{"formula": "wurtzite CoO(0001) with 5.7 bridging OH per nm² (a model of cobalt's native oxide) versus methylated amorphous SiO2 (a model of SiOCH), with 2.8 Si-CH3 and 1.4 OH per nm²", "case": "initial uptake of bis(ethylcyclopentadienyl)ruthenium after the inhibitor butanethiol (100 Pa; a full layer wherever it stays), precursor pressure at the surface 10 Pa", "xc": "transition-state theory on HSE06-D3(BJ)//r²SCAN+rVV10 (no better than guessing on published processes)", "remark": "r2SCAN+rVV10 missed its lab check on sticking probabilities; first steps on ideal surfaces, not a film's selectivity; one patch of a glass that a learned potential made; the limits are for a further step that takes 1 s or no time; the slab may have a lower form; this approach missed its lab check on selectivity; uptake on SiOCH may be too high; uptake on oxidised Co may be too low", "lower-bound estimate of the decadic logarithm of the uptake-rate ratio of oxidised Co to SiOCH at 150 °C": -60.5, "upper limit of log10 of the uptake rate on oxidized Co over that on SiOCH at 150 °C": -57.2}